crystal; symmetry; case; method; result
GaAl3N4; R-3m; -2% biaxial strain in the (0001) plane; DFT (PBEsol); "elastic strain energy 15.52 meV atom⁻¹; average in-plane stress (σ_xx + σ_yy)/2 (tensile > 0) -14.97 GPa"
Zn₄AsPN₆; Cm; -; vdW-DF-cx; electron band mass 0.26 m₀